Calculated properties

At the r2SCAN+rVV10 level, a single Hf adatom at an A step (with a square microfacet) of Rh(111) (remark: this method missed its lab check on barriers; the slab's magnetism may be an artefact) shows a terrace hopping barrier, upper terrace of 0.309 eV, a diffusion barrier for hopping along the lower step edge of 0.446 eV, a barrier for adatom descent by rolling over the step edge, from the upper-edge site of 0.978 eV, a saddle-point energy for hopping down the step relative to the terrace-diffusion saddle point of 1.023 eV, a downhill exchange barrier at the step, from the upper edge of 0.339 eV and an Ehrlich–Schwöbel barrier via atomic exchange (saddle-point energy at the step minus that on the terrace) of 0.384 eV.